DFT results

Au substituting for Ni in NiWO4 [P2/c] (1 in 4) was studied in r2SCAN+rVV10 (remark: not the ground state), where its total spin magnetic moment of the cell equals 7 μ_B and its largest single-site spin moment (m$_{max}$) equals 1.684 μ_B.
A (110)-oriented surface of La-Ag-Al compound La$_4$AgAl [P4/mmm] (film 10.9 angstroms in thickness) was studied in vdW-DF3-opt2, where its density of electronic states g(E) within roughly 0.2 eV on either side of the Fermi level equals 1.385 states/eV per atom.